DFT results

crystal, symmetry, system, experiment, functional, remark, result
cubic CdThF6, "Fm-3m, #225", -, -, r2SCAN meta-GGA, -, mean clamped-ion dielectric constant 1.971; long-wavelength refractive index n∞ averaged over polarisation directions 1.404; refractive index difference ne − no 0.000
Ba2OsO6, P-3m1, -, -, EV93, -, mean clamped-ion dielectric constant 5.586; long-wavelength refractive index n∞ averaged over polarisation directions 2.363
tetragonal Sr2IrH5, "I4mm, #107", -, -, SOGGA, doubtful, mean clamped-ion dielectric constant 8.259; long-wavelength refractive index n∞ averaged over polarisation directions 2.874
monoclinic Sc2Se3, "P2_1/m, #11", -, -, DFT (PBEsol), doubtful, mean clamped-ion dielectric constant 9.625; orientation-averaged phonon thermal conductivity at 300 K 3.561 W/m-K; directionally averaged lattice thermal conductivity at 300 K without isotope scattering 3.608 W/m-K; long-wavelength refractive index n∞ averaged over polarisation directions 3.102
monoclinic ordered LaCN2I0.5Br0.5, "Pm, #6", -, -, r2SCAN meta-GGA, -, mean clamped-ion dielectric constant 5.017; long-wavelength refractive index n∞ averaged over polarisation directions 2.240
tetragonal Li2TlAsO4, "I-42m, #121", -, -, DFT-LDA, -, mean clamped-ion dielectric constant 4.062; long-wavelength refractive index n∞ averaged over polarisation directions 2.016; refractive index difference ne − no -0.017
tetragonal CdZn2SSe2, "I-4m2, #119", -, -, DFT (PBEsol), doubtful, mean clamped-ion dielectric constant 7.292; long-wavelength refractive index n∞ averaged over polarisation directions 2.700
orthorhombic Ga2AlBP4, "Amm2, #38", uniaxial [010] strain of -3%, -, r²SCAN+D4, doubtful, mean clamped-ion dielectric constant 9.252; long-wavelength refractive index n∞ averaged over polarisation directions 3.042
rhombohedral Sr3VAsO8, "R3m, #160", -, -, r2SCAN meta-GGA, -, mean clamped-ion dielectric constant 3.373; long-wavelength refractive index n∞ averaged over polarisation directions 1.837; refractive index difference ne − no 0.014
CsBiSeS, Cm, -, -, r²SCAN+D4, -, mean clamped-ion dielectric constant 7.469; long-wavelength refractive index n∞ averaged over polarisation directions 2.733
orthorhombic BaSnO3, "Cmcm, #63", -, "BaSnO3 (cubic perovskite, Pm-3m): electronic permittivity 3.3 (single crystal), refractive index 2.2 (single crystal, at 400 nm)", r2SCAN meta-GGA, -, mean clamped-ion dielectric constant 4.246; long-wavelength refractive index n∞ averaged over polarisation directions 2.061
monoclinic Sr2HfPtO6, "C2/m, #12", -, -, GAM, -, mean clamped-ion dielectric constant 5.521; long-wavelength refractive index n∞ averaged over polarisation directions 2.350